DFT results

rhombohedral AuRhS$_{2}$ (R-3m, #166); r2SCAN+D3(BJ)-ATM+SOC; theoretical energy gap 0.88 eV